Computed values

NbVO5 (space group P4/nmm), (100) surface, 10.2 Å film
functional: r2SCAN meta-GGA
surface energy: 0.81 J m⁻²

C1 Hf2 N2 Nb2 (space group Imm2, no. 44), (1 0 0) face, film thickness 8.8 Å
functional: PET-MAD-S 1.6 (machine-learned potential)
surface energy: 1.79 J m⁻²

Al5 Co2 Ni1 Ru2 (space group R-3m, no. 166), (11-20) face, film thickness 8.2 Å
functional: DFT-LDA
remark: doubtful: it includes the strain energy of another functional's geometry
surface energy: 2.55 J m⁻²

Pb1 S1 Sn1 Te1 (space group P2_1/m, no. 11), (0 1 0) face, film thickness 4.3 Å
functional: DFT (PBEsol)
surface energy: 0.23 J m⁻²